Crystal; Case; Method; Remark; Reaction energy for dissociation at 0 K [eV]
the gas-phase dissociation Fe(chd)(CO)3⁺ → Fe(chd)(CO)2⁺ + CO; chd: 1,3-cyclohexadiene; ωB97M-V//ωB97X-D3(BJ); "not checked against measurements; far from the other functionals; the double hybrid and the other functionals disagree"; 0.75
the gas-phase dissociation WO2(NEt2)2⁺ → WO2(NEt2) + NEt2⁺ (rearranged); -; ωB97M-V//ωB97X-D3(BJ); not checked against measurements; 1.00
the gas-phase dissociation Hf(CF3)(NMe2)3⁺ (rearranged) → Hf(CF3)(NMe2)2 + NMe2⁺ (rearranged); -; ωB97M-V//ωB97X-D3(BJ); not checked against measurements; 4.06
gas-phase dissociation GeCl3(hfac)⁺ → GeCl2(hfac)⁺ + Cl; hfac: hexafluoroacetylacetonato; ωB97M-V//ωB97X-D3(BJ); not checked against measurements; 0.55
gas-phase dissociation Cr(C2Me2)(CO)4⁺ → Cr(CO)4⁺ + MeC≡CMe; C2Me2: 2-butyne; ωB97M-V//ωB97X-D3(BJ); "not checked against measurements; far from the other functionals; a ground state's spin is unsure"; 1.12
gas-phase dissociation SeCl(OSiMe3)⁻ → Se(OSiMe3)⁻ + Cl; -; ωB97M-V//ωB97X-D3(BJ); not checked against measurements; 2.44
gas-phase dissociation HfCl3(NH3)⁻ → HfCl2(NH3)⁻ (as loosely held pieces) + Cl; -; ωB97M-V//ωB97X-D3(BJ); not checked against measurements; 5.57
gas-phase dissociation Co(CO)(NO)(NMe3)⁺ → Co(CO)(NO) + NMe3⁺; -; ωB97M-V//ωB97X-D3(BJ); "not checked against measurements; spin-contaminated"; 2.66